## Rb2PbMgCl6 (Fm-3m)
r²SCAN shifted to the HSE06 gap + SOC results
zero-frequency electronic refractive index: 1.77
optical dielectric constant: 3.15
refractive index at 589 nm: 1.82
ν_d: 25
direct-transition absorption onset at α = 1 × 10⁴ cm⁻¹: 4.62 eV
calculated absorption edge offset above E_g: 0.43 eV

## monoclinic Na3In2CrO6 (C2/m, monoclinic)
r²SCAN+U shifted to the HSE06 gap results
zero-frequency electronic refractive index: 1.88
optical dielectric constant: 3.54
refractive index at 589 nm: 1.92
birefringence in the long-wavelength limit: 0.105
birefringence at 589 nm: 0.117
ν_d: 32